monoclinic YSc$_{2}$In$_{3}$TeS$_{5}$ [Cm, No. 8] / HSE06 hybrid DFT / average volume per atom 27.3 A^3/atom
rhombohedral HgCd$_{4}$Se$_{2}$Te$_{3}$ [R3m, No. 160] / DFT (PBEsol) / average volume per atom 31.8 A^3/atom